Calculated properties

| Compound | Space group | System | Method | Remark | Largest local magnetic moment on any atom [Bohr magnetons] | Minimum atomic magnetic moment m_min (negative when opposite to the largest moment) [Bohr magnetons] | Σμ_i over all atoms in the 32-atom cell [Bohr magnetons] |
|---|---|---|---|---|---|---|---|
| CoSi | #198 | isolated [111] nanowire with a diameter of 0.75 nm, made, 32 atoms per repeat, as Co16Si16 | RPBE on rescaled r²SCAN geometries | partly reconstructed from the ideal cut; a lower magnetic state may have been missed | 1.63 | -0.04 | 9.69 |